* p(2×2) asymmetric-dimer reconstruction of clean Ge(100), surface Ge atom (bonded to 3 Ge, and to O of the adsorbate; 3.2 Å below the adsorbate-free surface's top heavy atom) beside reacted O3 (split into O (on Ge) and O2 (on Ge)), at a coverage of 0.78/nm²: HSE06 ΔSCF on r2SCAN+rVV10 geometries (remark: a 3p hole stands in for the 3d one; other products may be lower) binding energy Eb of the germanium 3d5/2 level with respect to the vacuum level of the surface without adsorbates (calibrated to one measured line) 34.47 eV, Ge 3d5/2 core-level shift with respect to the substrate line 0.64 eV